First-principles data

Calculations on BaMnO₃ (P6̄m2) with DFT-r2SCAN yield an incompressibility of 121 GPa.
Calculations on Ba3Mn4Zn3As4Te4 (I-4m2) with r2SCAN+rVV10 yield an incompressibility of 50 GPa.